[HSE06] zirconium oxysulfide (P2_13, no. 198): theoretical band gap = 3.52 eV
[r²SCAN] AlCa2O6Os (P2_1/c, no. 14), (010) facet: γ_surf = 1.63 J/m^2
[PBEsol] Ti4Mn4Al (R-3): shear modulus μ = 64 GPa, modulus of elasticity = 171 GPa
[r²SCAN] 3C-silicon carbide (F-43m, no. 216): shear modulus μ = 203.2 GPa, modulus of elasticity = 470 GPa [measured: shear modulus 186 GPa (β), Young's modulus 450 GPa (polycrystal, CVD, average of commercial grades)]
[r²SCAN] Ag10K42MnTe27 (C2, no. 5) (remark: the magnetic order is undecided): maximum local magnetic moment = 4.53 Bohr magnetons, magnetic polarization J = 0.02 T, energy gain of the FM state over the most stable alternative spin configuration = 0.0 meV per magnetic atom
[r²SCAN] atokite (Pd3Sn): D_calc = 11.35 g/cc, formation energy with respect to competing phases = -41 meV per atom, cohesion energy = 4.39 eV atom⁻¹, density of states at the Fermi energy = 0.21 per eV per atom
[r2SCAN+U] GaLi2MoO4 (P2/c, no. 13): net magnetization = 0.00 μB/atom
[revTPSS] Fe3C-type Pd3Si: net magnetization = 0.00 μB/atom